Calculated properties

With r2SCAN on r2SCAN+rVV10 geometries, we obtain for one H2 molecule in HfSiO₄ with an amorphous structure (min.-energy site, 1 cell, d(center–nearest atom) = 3.12 Å in pristine glass, min. contact d(H···O) = 2.76 Å) (remark: not checked against measurements; a learned potential made the glass) an E(host + dissolved gas) − E(host) − E(free gas) of -0.07 eV.
With DFT (r2SCAN), we obtain for an O atom (neighbours In at 2.08 Å (which has 5 O), In at 2.11 Å (5 O), In at 2.24 Å (6 O), In at 2.29 Å (7 O); 2.52 Å from the defect) at interstitial H (charge -1; as H on metal; nearest metals In at 1.9 Å, In at 2.0 Å, In at 2.8 Å, In at 2.8 Å and In at 3.3 Å) in amorphous In2O3 (remark: such values missed their lab check; a learned potential made the glass; usually not the lowest form at this charge; the sign means little, as η is near 1) an electric quadrupole coupling constant C_Q of the O-17 nucleus of -2.22 MHz and an EFG tensor asymmetry of 0.99.
Calculations on loss of one Cl atom from adsorbed SiCl₃ to the surface, forming SiCl₂* and Cl*, on Si-terminated WSi₂(112) in the tetragonal phase with harmonic transition-state theory on r2SCAN+rVV10//rev-vdW-DF2 (remark: the same calculation in rev-vdW-DF2 missed its lab check on barriers) yield a log10 k_fwd (s⁻¹) at 200 °C of 9.7, a log10 k_fwd (s⁻¹) at 300 °C of 10.2, a log10 k_fwd (s⁻¹) at 400 °C of 10.5 and a log10 kb (s⁻¹ per site, unit coverages) at 300 °C of 6.1.
Calculations on a pair made of a C-for-Si substitution and an O-for-N substitution in β-silicon nitride (charge -1, on the N site with 3 Si at 1.73 to 1.74 Å, atom: C with 3 N at 1.51 to 1.54 Å and 1 Si at 1.95 Å, part of the defect) with DFT (r2SCAN) yield a C Bader charge q (ground state) of 0.45 e.
Calculations on an O atom (bonded to 2 In and 2 Ga at 2.04 to 2.22 Å) in amorphous In-Ga mixed oxide with a molar In-to-Ga ratio of 3:1 (melt-quench model no. 1, without defects) with LAK on r2SCAN geometries (remark: such values missed their lab check; a learned potential made the glass) yield an electric quadrupole coupling constant C_Q of the O-17 nucleus of 1.30 MHz.
Calculations on gaseous Hf(CF3)Cl3 (name: trichloro(trifluoromethyl)hafnium) with ωB97M-V//ωB97X-D3(BJ) yield a change in cation energy upon geometry optimization from the neutral structure (cation rearranges) of -1.53 eV and an anion energy change on optimisation from the neutral molecule's geometry of -0.53 eV.
With DFT (r2SCAN), we obtain for one oxygen atom introduced into the amorphous Ta₅₀Si₂₀N₃₀ structure (highest transition state along the easiest infinite diffusion path in a single cell, Ta neighbor distances 2.02/2.17/2.27 Å) (remark: a learned potential made the glass) a QTAIM charge on O of -1.25 e, an approximate partial molar volume of oxygen (per atom) of 8.4 Å3 and a max. displacement u_max of the host atoms (reached by Si) of 1.08 angstrom.
Calculations on H hopping between interstitial positions in Mo₃Al (Pm3̄n) (tunneling neglected) with PBEsol + harmonic transition-state theory on rescaled r2SCAN geometries and vibrations (remark: not checked against measurements) yield a base-10 logarithm of the diffusivity D (m²/s) at 100 °C of -11.5, a base-10 logarithm of the diffusivity D (m²/s) at 400 °C of -9.4, a base-10 logarithm of the diffusivity D (m²/s) at 800 °C of -8.4, an effective activation energy of diffusivity, −kB d(ln D)/d(1/T), at 400 °C of 0.35 eV and a log₁₀ of the diffusivity prefactor in m²/s at 400 °C of -6.8.
Calculations on the reaction cod* + O* → cyclo[CH2CH2CHCHCH2CHCHCH]* + OH* on Cu(111) (cod: 1,5-cyclooctadiene) with rev-vdW-DF2 yield a C-H separation at the saddle point for the dissociating bond of 1.37 angstrom, a H-O bond length in the transition state (forming bond) of 1.23 angstrom, an absolute value of the transition-state imaginary frequency, frozen slab of 1240 1/cm, a q_Bader(ads) at the TS of -0.84 e and a zero-point energy correction to the forward activation energy of -0.17 eV.
With harmonic transition-state theory on RPBE//rev-vdW-DF2, we obtain for CHCHCHCC(ads) → CHCHCH(ads) + C2(ads) on Al-terminated theta-CuAl₂(001) a log10 k_fwd (s⁻¹) at 200 °C of 3.8, a log10 k_fwd (s⁻¹) at 300 °C of 5.5, a log10 k_fwd (s⁻¹) at 400 °C of 6.7 and a log10 kb (s⁻¹ per site, unit coverages) at 300 °C of 5.8.
With RPBE//rev-vdW-DF2, we obtain for SiH3 adsorbed on Si-terminated NiSi2(111) precovered with 3.3 (EtCp) per nm² (slab area 1.54 × 10⁻¹⁴ cm² per cell) (remark: the same calculation in rev-vdW-DF2 missed its lab check on clean surfaces; the layer has a lower arrangement that the search missed; the search may have missed a lower arrangement of the layer) a formation energy referenced to gas-phase SiH₄ and H₂ of 0.47 eV.
Calculations on the gas-phase dissociative electron attachment e⁻ + MgMe → Mg + CH3⁻ with PBE0-D3(BJ)//ωB97X-D3(BJ) (remark: not checked against measurements) yield a thermochemical reaction threshold ΔE(0 K) of 1.19 eV.
Calculations on a Zn-for-Ga substitution in monoclinic gallium oxide (charge 0, spin 1/2, on the Ga site with 4 O at a mean 1.84 Å, about Cs symmetry, nucleus: Ga with 4 O at 1.83 to 1.87 Å, 4.43 Å from the atom with the most spin, mean of 2 alike) with PBEsol on HSE06 geometries yield an e²qQ/h for ⁶⁹Ga of -14.5 MHz and a net unpaired spin inside the atomic Voronoi polyhedron of 0.000 electrons.
With rev-vdW-DF2, we obtain for AlH₂Cl(a) → AlH₂(a) + Cl(a) on Al₃Sc(111)-Al/Sc (remark: this method puts whole depositions too far uphill) a reaction energy E_rxn, non-interacting separate adsorbates of -0.33 eV.
With r2SCAN+rVV10, we obtain for the reaction O-[C3H9Si]* + Hf(NEtMe)4 → O-Hf(NEtMe)3* + [C3H9Si]NEtMe (Hf(NEtMe)4 = tetrakis(ethylmethylamido)hafnium) at a full inhibitor layer of (dimethylamino)trimethylsilane (bound by SiMe3(NMe2) + H* → SiC3H9* + C2H7N; 2.8 per nm²), less one molecule per cell, on amorphous SiO₂ with 4.1 OH/nm² (1.45 nm² of surface per supercell) (remark: one patch of a glass that a learned potential made; the slab has a lower form) a TS bond length of the reacting Si–N pair of 2.12 angstrom, a TS bond length of the reacting Hf–O pair of 2.76 angstrom, a TS bond length of the reacting Si–O pair of 1.91 angstrom and a TS bond length of the reacting Hf–N pair of 2.15 angstrom.
Calculations on tricarbonyl(trimethylenemethane)ruthenium adsorbed on a full inhibitor layer of aniline (bound by aniline + OH* → C6H6N* + H2O; 2.3 per nm²) on hydroxylated m-ZrO₂(1̄11) with 4.5 bridging OH/nm² (1.33 nm² of surface per supercell) with optB88-vdW//r2SCAN+rVV10 (remark: not checked against measurements) yield a molecular E_ads, negative for exothermic adsorption of -0.99 eV.
With r2SCAN-D4/SMD//B3LYP-D4 with 12 explicit outer waters, we obtain for the reaction [TiF₂(H₂O)₄]²⁺(aq) + F⁻(aq) ⇌ [TiF₃(H₂O)₃]⁺(aq) + H₂O (remark: the same calculation in ωB97M-V/SMD missed its lab check; the method's mean absolute error on like measurements is 1.9 log units) a log10 of the stability constant at 25 °C of 5.9.
Calculations on interstitial C in monoclinic HfO2 (P21/c) (with the pure elements as reservoirs) with hybrid DFT (HSE06) (remark: a lower state may be missing; not checked against measurements) yield a defect formation energy E^f for a mid-gap Fermi level of 4.56 eV, a stable charge state q at midgap EF of 2 e, a defect formation energy of the +4 charge state for EF at the valence band edge of -5.54 eV, a defect formation energy of the +2 charge state for EF at the valence band edge of -1.12 eV, a defect formation energy of the +1 charge state for EF at the valence band edge of 2.44 eV and a defect formation energy of the 0 charge state for EF at the valence band edge of 6.12 eV.
Calculations on an interstitial O2 molecule in amorphous Ga-Zn oxide (Ga:Zn = 1:5) (at a site beside a void where it rests at charge 0 as a triplet O2 molecule, with O bonded to Zn at 2.40 Å, and O bonded to no metal) with hybrid DFT (HSE06) (remark: a learned potential made the glass; not checked against measurements, and a related check on crystals missed; one site in one model) yield a (0/−2) thermodynamic transition level below the conduction band edge of 0.95 eV, a (0/−1) thermodynamic transition level below the conduction band edge of 1.14 eV and a (−1/−2) thermodynamic transition level below the conduction band edge of 0.76 eV.
Calculations on the (113) surface of TiSi₂ (titanium disilicide) (Fddd) (outer planes as cut: Si/Si/Ti/Ti at depths of 0.0/0.6/0.8/1.4 Å, axes: 4.8 × 8.3 × 8.5 Å) with rev-vdW-DF2 (remark: not checked against measurements) yield a surface energy of 2.25 J m⁻².
Calculations on the reaction O-SiMe3* + ZnEt2 → O-ZnEt* + SiMe3Et (inhibitor's displacement; following O-H* + SiMe3(NMe2) → O-SiMe3* + HNMe2; the grafted Si is bonded to one O of the surface) on hydroxylated α-Al₂O₃(0001) with 15.3 bridging OH/nm² (slab model with a 1.37 nm² lateral cell) with r2SCAN+rVV10 yield a Bader partial charge of the reacting oxygen atom at the transition state of -1.49 e, a Bader partial charge of the reacting silicon atom at the transition state of 2.65 e, a Bader partial charge of the reacting zinc atom at the transition state of 0.84 e and a Bader partial charge of the reacting carbon atom at the transition state of -0.30 e.
With a collision-limit estimate on ωB97M(2)//PBE0-D3(BJ), we obtain for the gas-phase reaction LaCl3(thf) → LaCl3 + THF (thf: tetrahydrofuran) (remark: not checked against measurements) a log10 of an upper bound on the high-pressure rate constant in s⁻¹ at 200 °C of 3.7, a log10 of an upper bound on the high-pressure rate constant in s⁻¹ at 300 °C of 6.3 and a log10 of an upper bound on the high-pressure rate constant in s⁻¹ at 400 °C of 8.1.
Calculations on the gas-phase reaction Pb(NEt2)4 → Pb(NEt2)3 + NEt2 with PBE0-D3(BJ) (remark: not checked against measurements) yield a bond-breaking enthalpy at 298 K of 90.8 kJ mol⁻¹ and a reaction entropy change at 298 K, 1 bar of 220 J/(mol K).
With HSE06 on r2SCAN geometries, we obtain for zinc-blende SiC (3C, F-43m) with 6.25% As substitution on the C sublattice (3.0×10²¹ dopants/cm³) (neutral dopants in a periodic supercell, undoped r2SCAN lattice parameters, without SOC) (remark: this method missed its lab check) a theoretical energy gap change due to doping, between the band edges of host character of -0.433 eV.